First-principles data

| compound | space group | theory | remark | calculated bandgap [eV] |
|---|---|---|---|---|
| HfZnAs2 | I-42d, #122 | HSE06 | - | 1.52 |
| B5C2N5 | P2/c, #13 | HSE06 | - | 1.99 |
| CuMg12Zn2MoTe16 | I-42m | HSE06 | - | 1.07 |
| Mg2HfTiN4 | C2/c | an optimally tuned hybrid with spin-orbit coupling | - | 1.54 |
| ZrTa2O7 | Pnna, #52 | HSE06 | - | 4.52 |
| Hf32O15N32 | P1, #1 | HSE06 | - | 1.73 |
| Cu2ZnGeTeS3 | Cm | r2SCAN+rVV10 | - | 0.46 |
| Cu3Mg2SbO6 | C2/m, #12 | r2SCAN+rVV10 | - | 1.41 |
| Hf6SnO13 | P-1, #2 | HSE06 | - | 3.23 |
| Li3Pr4CuMo8O32 | C2 | r2SCANh | 4f levels left out | 1.90 |
| Bi31MoAs16SeS31 | Pm, #6 | HSE06 | - | 0.69 |
| BaAgB3O6 | C222_1, #20 | PBEsol | - | 2.75 |
| Sr39LaCu15CdO64 | P1, #1 | r2SCAN+U | - | 0.66 |
| CrFePt2 | I4/mmm | r²SCAN | - | 0.00 |
| CuMg2AlSe4 | Pmn2_1, #31 | HSE06 | - | 2.83 |
| Bi3SbSe4S4 | Cm, #8 | HSE06 | - | 1.34 |